* BiAlS (space group Cmc21, no. 36): r2SCAN N(E) within ~0.2 eV of E_F 0.126 states/eV per atom
* RuCs3O4 (space group I4/mmm, no. 139): SCAN N(E) within ~0.2 eV of E_F 0.647 states/eV per atom, spin polarisation in the vicinity of the Fermi level 100 %, maximum site-projected spin moment 0.650 μ_B
* Ba3Cu (space group Cmmm), on the lattice of Ba3Ni: PBEsol N(E) within ~0.2 eV of E_F 1.318 states/eV per atom, average v_F 2.343 10⁵ m/s
* RhPt5Ru4 (space group P4/mmm), on the lattice of RhPt5Cu4: HSE06 (remark: doubtful) N(E) within ~0.2 eV of E_F 0.910 states/eV per atom
* La4Ge2SSe (space group Cmmm, no. 65): HSE06 N(E) within ~0.2 eV of E_F 0.168 states/eV per atom, Voigt–Reuss–Hill shear modulus 40.01 GPa, aggregate Young's modulus Y (VRH) 100.0 GPa, VRH Poisson's ratio 0.250, longitudinal wave speed c_L in a polycrystal 4.518 km/s, transverse elastic wave velocity in the polycrystal 2.609 km/s
* AuNi2IO6 (space group R3): PBEsol N(E) within ~0.2 eV of E_F 0.648 states/eV per atom, spin polarisation in the vicinity of the Fermi level -31.50 %
* BaNiO3-type TiBaSe3, -1% strain applied along the [0001] axis: PBEsol (remark: doubtful) N(E) within ~0.2 eV of E_F 0.380 states/eV per atom
* Al3Zr2 (space group Fdd2, no. 43): r2SCAN N(E) within ~0.2 eV of E_F 0.519 states/eV per atom
* AgPd3Sc2 (space group P4mm, no. 99): LDA N(E) within ~0.2 eV of E_F 0.594 states/eV per atom
* AuLuSi (space group P-6m2, no. 187), +2.25% strain along [0001], no Poisson relaxation: vdW-DF-cx N(E) within ~0.2 eV of E_F 0.319 states/eV per atom
* Ca2Au4Zn3Ga (space group P-4m2): r2SCAN (remark: doubtful) N(E) within ~0.2 eV of E_F 0.404 states/eV per atom
* YCaSe2 (space group R-3m, no. 166), (0001) biaxial strain, ε_∥ = +4.5%, ε_⊥ = 0: LDA N(E) within ~0.2 eV of E_F 0.412 states/eV per atom, average v_F 5.784 10⁵ m/s, ΔE vs. the undeformed cell 43.66 meV atom⁻¹, average of the two in-plane principal stresses (tension taken as positive) 6.149 GPa
* L12 Pd3Fe, 5 GPa: r2SCAN+SOC N(E) within ~0.2 eV of E_F 0.588 states/eV per atom, maximum site-projected spin moment 3.480 μ_B, magnitude of the largest atomic orbital magnetic moment 0.059 μ_B; vs experiment: Pd3Fe (AuCu3 type, Pm-3m) at ambient pressure: ordered moment 2.73 μB (for Fe, literature value, atomic order possibly incomplete)
* Co4SrP3 (space group P4/mmm, no. 123): optB86b-vdW N(E) within ~0.2 eV of E_F 0.466 states/eV per atom
* Sn2TiSe6 (space group P-31m): SCAN+rVV10 N(E) within ~0.2 eV of E_F 0.192 states/eV per atom
* ZnCu3Ni4 (space group I4/mmm, no. 139), ε_biax = -1.6% in the (100) plane: MGGAC (remark: doubtful: the average over energy may be far from the value at the Fermi level itself, and can even change the other way) N(E) within ~0.2 eV of E_F 1.026 states/eV per atom
* SnGa6Ag (space group P4/mmm, no. 123): LDA N(E) within ~0.2 eV of E_F 0.394 states/eV per atom
* Al3P2Sb (space group Immm): PBEsol+D3 N(E) within ~0.2 eV of E_F 0.264 states/eV per atom
* Ru2ScAs2 (space group I4/mmm, no. 139): PBEsol N(E) within ~0.2 eV of E_F 0.454 states/eV per atom
* BiTe (space group F-43m): WC (remark: doubtful) N(E) within ~0.2 eV of E_F 0.830 states/eV per atom, average v_F 6.212 10⁵ m/s
* GaIn2La3 (space group P-3m1, no. 164), ε_biax = +1.6% in the (11-20) plane: mBEEF N(E) within ~0.2 eV of E_F 0.563 states/eV per atom
* Ca3Sr2Ba (space group P4/mmm, no. 123), ε_biax = -1% in the (100) plane: PBEsol N(E) within ~0.2 eV of E_F 1.437 states/eV per atom, ΔE vs. the undeformed cell -0.104 meV atom⁻¹, average of the two in-plane principal stresses (tension taken as positive) -0.025 GPa
* Zr3SSe3Te2 (space group P3m1, no. 156), ε_biax = +1.2% in the (0001) plane: MS-B86bl N(E) within ~0.2 eV of E_F 0.184 states/eV per atom
* TaWTi3C5 (space group R3m), on the lattice of ZrWTi3C5: mBEEF N(E) within ~0.2 eV of E_F 0.304 states/eV per atom